Calculated properties

Compound; Symmetry; Case; Method; Remark; Result
(-111) surface of monoclinic HfO2, originally clean, then F-substituted (O replaced by 2 F, 3.1 per nm²); -; recoil ejection of Hf from the surface, kick along the outward normal to the Hf atom, which has 4 Hf-O and 3 Hf-F bonds to the surface and lies 1.78 Å below the highest atom, 1.31 nm² cell at 0 K, one trajectory after a recoil of 23.71 eV, the departing fragment being the kicked atoms with any ligands that hung on them, less any that have broken away; r2SCAN molecular dynamics; -; "vertical rise of the escaping fragment at 120.14 fs 3.50 Å; vertical rise of the escaping fragment at 169.47 fs 4.01 Å; vertical rise of the escaping fragment at 212.8 fs 4.51 Å; vertical rise of the escaping fragment at 254.72 fs 5.01 Å"
adsorbate-free Pt(111) surface; -; ordered monolayer of the phosphonic acid C18H39O3P (R-PO(OH)2 → RPO3H* + ½ H2, R = octadecyl); rev-vdW-DF2; "this kind of calculation missed its lab check; at one density or more, includes a rearrangement of the surface"; packing density with the lowest energy per molecule among 3.75, 4.28 and 5 3.75 molecules/nm²
Sn-doped polar orthorhombic Hf0.5Zr0.5O2 (Pca2₁) with Sn on 6.25% of cation sites; -; clamped to the polar phase's (111) plane at -2% biaxial strain, in its own lowest orientation, one quasi-random Hf15Zr15Sn2O64 cell; LDA; not checked against measurements; "smallest of the three pseudocubic lattice parameters 4.965 Å; intermediate pseudo-cubic cell parameter 4.977 Å; longest edge of the pseudocubic cell 5.155 Å"
GaP; -; H–vacancy complex (H_i–V_P), charge -1, spin 1/2, about Cs symmetry, nucleus: Ga with 1 H at 1.59 Å and 3 P at 2.35 to 2.38 Å, 3.75 Å from the atom with the most spin; r2SCAN on HSE06 geometries; "the isotropic part lacks core polarization; in a test radical the isotropic part was over 25% off the all-electron value"; "⁶⁹Ga isotropic hyperfine coupling 300 MHz; axial hyperfine coupling constant b of ⁶⁹Ga (with A∥ = a + 2b) 14.4 MHz"
an As vacancy near the interface of Al2O3 on As-terminated GaAs(001); -; 3.6 Å into the GaAs from interface 1, the upper As-terminated (001) face of GaAs against Al2O3, at a site bonded to 4 Ga; TASK; "one site in one model; includes a wider rearrangement of the stack; the defect moves or rebonds away from this site; the same calculation in HSE06 missed its lab check"; "U_eff (q = +2) -0.79 eV; U_eff (q = +1) 1.18 eV"
amorphous phase of InGaZnO4 (270 K/ps quench); -; hydroxyl's O at interstitial H (charge +1); r2SCAN ΔSCF; "a learned potential made the glass; without the cell's charged background, about 0.2 eV higher per unit of positive charge; some sites include a lasting rearrangement of the glass"; average O 1s BE shift for the 6 sites with 1 In and 2 Zn nearest neighbors (vs. the O mean in the defect-free film) 1.48 eV
reaction TaBr5* → TaBr4* + Br* on Si-terminated TaSi2(10-12) precovered with 3.9 N(CH3)2 per nm²; -; 1.53 nm² cell; RPBE//rev-vdW-DF2; the surface itself rearranges; saddle-point energy with respect to the gaseous reactant 1.70 eV
SiO2 on the polar faces of GaN; -; "N atom (bonded to 3 Ga at 1.93 to 1.98 Å and 1 Ge at 1.99 Å; bonded to the added Ge; 1.4 Å into the GaN from the interface at the Ga face (0001) of GaN) at a Ga dangling bond (backed by three N) with Ge in place of the Ga (charge 0; 0.4 Å into the GaN from the interface at the Ga face (0001) of GaN) in a stack"; HSE06 ΔSCF; "atoms' shifts narrowly missed their lab check; one small model of the interface"; N 1s core-level shift (CLS) referenced to the same atom in the defect-free cell -0.06 eV
non-crystalline Al2O3 carrying 7.2 OH per nm² of surface; -; "C atom (in a molecule with no bond to the surface; bonded to 3 H and C) of intact adsorbed Pt(MeCp)Me3, coverage 0.90 per nm²"; r2SCAN ΔSCF on r2SCAN+rVV10 geometries; "its lab check passed, but had no case like this; one small patch, and a learned potential made the glass; the surface is metastable, as it has a lower form"; C 1s core ionization energy (relative to the vacuum level of the surface with no adsorbate, calibrated using one experimental peak) 289.63 eV
a-In–Ga–Zn–O with cation ratio In:Ga:Zn = 5:1:3; -; "O atom (bonded to 1 In and 3 Zn; 3.92 Å from the defect) at interstitial H (charge -1; as a hydroxyl; nearest metals Zn at 2.6 Å, In at 2.6 Å, Ga at 2.6 Å, Zn at 2.6 Å and Ga at 2.7 Å)"; r²SCAN; "such values missed their lab check; a learned potential made the glass; it may ionize in a larger cell; metals trap two of the electrons, and in HSE06 such forms are almost never as stable as charge +1; includes a lasting rearrangement of the glass"; "¹⁷O quadrupolar coupling constant C_Q 3.10 MHz; EFG tensor asymmetry 0.34"
Mo3Si; Pm-3n, cubic; Cr3Si-type structure, in tension along [100], other stresses relaxed; r²SCAN; past the first instability in r2SCAN; "Cauchy stress at 20% tensile strain 38.2 GPa; Cauchy stress at 22.5% tensile strain 39.0 GPa; Cauchy stress at 25% tensile strain 39.6 GPa; Cauchy stress at 27.5% tensile strain 39.8 GPa; Cauchy stress at 30% tensile strain 39.9 GPa; Cauchy stress at 32.5% tensile strain 39.9 GPa"
unsupported (-111) nanosheet comprising 6 cationic layers of m-HfO2 (P21/c); -; with 2 H2O taken up on each face, doped with 1 Si for Hf per 44 Å² cell, dopants in the outermost cation layer; r2SCAN+rVV10; "not checked against measurements; includes a lasting rearrangement of the host; sensitive to the arrangement of H"; vacuum-level step change ΔΔE_vac (doped minus undoped, dopant side minus opposite side) 0.87 eV
aqueous [Fe(C2H7NO)(OH)(H2O)2]⁺ ion; -; "distorted trigonal bipyramidal, quintet, ligand bound by 1 alcohol OH and 1 amine N, protonated at coordinated alcohol O; ligand, in any protonation state: ethanolamine"; ωB97M-V/SMD//B3LYP-D4 with no outer waters; -; "Wiberg bond index (WBI) for Fe–N(amine) 0.22; Fe–OH (ligand alcohol) Wiberg bond order 0.12; Wiberg index for the iron–hydroxide bond 0.42; WBI_min(Fe–OH2) 0.14; highest WBI among the Fe–H2O bonds 0.17"
amorphous In-Ga-Zn oxide (In:Ga:Zn = 2:1:3); -; "Zn atom (bonded to 4 O; 2.43 Å from the defect) at interstitial H (charge +1; as a hydroxyl; nearest metals Zn at 2.4 Å, In at 2.5 Å, Zn at 2.7 Å, In at 2.7 Å and Ga at 3.0 Å)"; r²SCAN; "not checked against measurements; a learned potential made the glass; includes a lasting rearrangement of the glass; without the cell's charged background, about 0.2 eV higher per unit of positive charge; with the core hole its sign may differ"; "initial-state Zn 1s binding energy relative to the average for zinc in the defect-free film 0.01 eV; defect-induced initial-state shift in the Zn 1s binding energy of the same atom 0.08 eV"
reaction Co(acac)3* → Co(CH3C(O)CHC(CH2)O)(acac)2* + H* on Si-terminated CoSi2(111) precovered with 2.0 acac per nm²; -; 1.49 nm² cell, acac: acetylacetonate; optB88-vdW//rev-vdW-DF2; the same calculation in rev-vdW-DF2 missed its lab check on clean surfaces' barriers; "energy barrier for the surface reaction from the adsorbed initial state 1.34 eV; saddle-point energy with respect to the gaseous reactant 0.03 eV"
GeSe2 glass; -; reaction Se-Se + CH3OH → Se-OCH3 + H-Se of one molecule with one Se-Se bond, at one 2.38 Å bond picked for a low transition state, with the attacked Se bonded to 1 Ge and 1 Se, and the leaving Se to 1 Ge and 1 Se at an angle of 96° to the bond, at the transition state; r2SCAN+rVV10; "a learned potential made the glass; a higher saddle may lie on the way"; "partial charge of the attacked selenium from Bader analysis 0.14 e; Bader charge of the leaving selenium -0.54 e; net atomic charge of the molecule's O from Bader analysis -1.04 e; atoms-in-molecules (AIM) net charge of the transferred hydrogen 0.37 e"
a-In–Ga–Zn–O with cation ratio In:Ga:Zn = 3:1:2; -; "O atom (bonded to 3 In and 1 Zn; 2.69 Å from the defect) at an O vacancy with one H 2.1 Å away (charge -1; as H on metal; the missing O was bonded to 3 In; the metals nearest to the vacant site are In at 1.8 Å, In at 2.1 Å, In at 2.5 Å, In at 3.7 Å and In at 3.7 Å)"; LAK on r2SCAN geometries; "such values missed their lab check; a learned potential made the glass; the structure isn't a minimum in HSE06; it may ionize in a larger cell; metals trap two of the electrons, and in HSE06 such forms are almost never as stable as charge +1"; ¹⁷O quadrupolar coupling constant C_Q 0.93 MHz
SiHF-Si bond along an edge of a ten-atom silicon cage with H caps, as on Si(100), under aqueous H2O2/NH3 oxidation; -; 3 further explicit waters, etchant at 1 mol/L, its parts already together, multistep oxidation; ωB97M-V/SMD//B3LYP-D4; "this method missed its lab check; the change with temperature is unreliable"; "overall free-energy barrier ΔG‡ (80 °C, largest climb from the reactants or any earlier minimum) 33.5 kJ mol⁻¹; log10 of the pseudo-first-order Eyring rate constant per bond in s⁻¹ at 80 °C and 1 mol/L preassociated etchant 7.9"
β-Si3N4(0001) with 6.0 F and 6.0 NH per nm²; -; ligand transfer F* + Si(CH3)3(NMe2) → NMe2* + SiF(CH3)3, which hands NMe2 to a top Si atom (originally bonded to 3 N and 1 F), 1.50 nm² cell; ωB97M-V//r2SCAN+rVV10 with a CCSD(T) cluster correction; r2SCAN+rVV10 missed its lab check on barriers; "E(TS) − E(adsorbed state) 2.20 eV; energy of the TS referenced to the separated reactants 1.64 eV; reverse activation barrier relative to the adsorbed products 2.36 eV; overall activation energy with desorption included, taken as the largest climb from any state to a later one 2.20 eV"
SiF4 adsorbed on bare GaAs(110); -; coverage 0.74 per nm², intact; r2SCAN+rVV10; this method missed its lab check; adsorption energy (negative if bound) -0.39 eV
amorphous In-Ga-Zn oxide (In:Ga:Zn = 2:2:1); -; "O atom (bonded to 1 In and 2 Ga; 2.16 Å from the defect) at interstitial H (charge -1; as a hydroxyl; nearest metals In at 2.6 Å, Ga at 2.7 Å, In at 2.8 Å, Ga at 2.8 Å and In at 2.8 Å)"; LAK on r2SCAN geometries; "such values missed their lab check; a learned potential made the glass; metals trap two of the electrons, and in HSE06 such forms are almost never as stable as charge +1; includes a lasting rearrangement of the glass"; ¹⁷O quadrupolar coupling constant C_Q -4.28 MHz
a-In–Ga–Zn–O with cation ratio In:Ga:Zn = 1:3:6; -; O atom (of those within 4 Å) whose 1s level changes most at an O vacancy (charge 0); LAK with a full core hole on r2SCAN geometries; "such values missed their lab check; a learned potential made the glass; some sites may ionize in a larger cell; some sites include a lasting rearrangement of the glass"; "standard deviation (1σ) of the O K-edge absorption centroid shift over 33 sites 0.14 eV; average shift in the center of gravity of the O K-edge absorption relative to the same atom without the defect (3 sites with 1 Ga and 2 Zn nearest neighbors) -0.08 eV; average shift in the center of gravity of the O K-edge absorption relative to the same atom without the defect (9 sites with 1 Ga and 3 Zn nearest neighbors) -0.01 eV; average defect-induced shift in the spectral centroid of the O K edge, same atom with and without the defect, for the 5 absorbing sites bonded to 1 In, 1 Ga and 2 Zn -0.16 eV; average shift in the center of gravity of the O K-edge absorption relative to the same atom without the defect (3 sites with 1 In and 3 Zn nearest neighbors) -0.08 eV"
gaseous In2(C5H9O2)2(C4H9)4 in the saturated vapor over solid In2(C5H9O2)2(C4H9)4 (C5H9O2 has SMILES [O-]CC1CCCO1, C4H9 has SMILES [CH2-]C(C)C); -; molecular crystal, space group P-1, 1 formula unit per primitive cell, hypothetical packing copied from the Al analogue; r2SCAN-D4//rev-vdW-DF2; "the same calculation in rev-vdW-DF2 missed its lab check on differences between like compounds; melting and decomposition are ignored; this method overstates metal-organics' vapor pressures, on average over tenfold"; mole fraction x at the 1 Torr vapor-pressure temperature 1
Si-Si scission by F⁻(aq) (Si model cluster: SiH(SiH3)2-SiH3); -; 1 further explicit water, etchant at 1 mol/L, associative path; PBE0-D3(BJ)/SMD//B3LYP-D4; "this method missed its lab check; with so few waters the barrier may be far off"; "overall free-energy barrier ΔG‡ (25 °C, largest climb from the reactants or any earlier minimum) 84.7 kJ mol⁻¹; log10 of the pseudo-first-order Eyring rate constant per bond in s⁻¹ at 25 °C and 1 mol/L etchant -2.0"